Computed values

BN (F-43m), (111) CTB, rotational twin, 3% compressive strain normal to the plane, including the work against the corresponding constant stress by DFT-r2SCAN -> expansion normal to the fault plane 0.021 Å, electron potential-energy step across the fault, towards the cation face 0.042 eV
(111) planar fault of intrinsic type in a random face-centered cubic Al0.917Cu0.083 alloy, unsegregated by DFT-r2SCAN (remark: rough) -> expansion normal to the fault plane 0.04 Å
GaSb (F-43m), intrinsic stacking fault (ISF) on (111), n = 10×10²⁰ cm⁻³ by DFT-r2SCAN -> expansion normal to the fault plane 0.004 Å
TiGe2 (Fddd), stacking fault on (001), with a shift of 1/4[110], axes b < a < c by DFT-r2SCAN (remark: rough) -> expansion normal to the fault plane 0.11 Å
RuAl (Pm-3m), antiphase domain boundary on (110), R = 1/2[1-11], after in-plane translation from the ideal configuration, in-plane biaxial strain ε = −2% by DFT-r2SCAN (remark: rough) -> expansion normal to the fault plane 0.18 Å
GaN (P63mc), I1 stacking fault on (0001), with 2×10²⁰ free holes per cm³ by DFT-r2SCAN -> expansion normal to the fault plane 0.006 Å
Ru (Fm-3m), intrinsic stacking fault (ISF) on (111), 3% out-of-plane tensile strain, with work against the resulting constant stress counted in the energy by DFT-r2SCAN (remark: rough) -> expansion normal to the fault plane -0.10 Å
the intrinsic stacking fault on (111) in a random fcc Cu0.75Pt0.25 alloy, without segregation by DFT-r2SCAN (remark: rough) -> expansion normal to the fault plane 0.02 Å
(111) intrinsic SF in a zincblende Cd0.25Zn0.75Te mixed crystal with randomly distributed alloy atoms, unsegregated by DFT-r2SCAN -> expansion normal to the fault plane 0.027 Å
CuBe (Pm-3m), antiphase boundary on (112), with a shift of 1/2[11-1] by DFT-r2SCAN (remark: rough) -> expansion normal to the fault plane 0.05 Å
CdSe (P6_3mc), twin-like I3 (T2) stacking fault on (0001) planes by DFT-r2SCAN -> expansion normal to the fault plane 0.003 Å, electron potential-energy step across the fault, towards the cation face -0.054 eV
I2 stacking fault on (0001) in a random wurtzite Ga0.833Al0.167N alloy, unsegregated by DFT-r2SCAN -> expansion normal to the fault plane 0.014 Å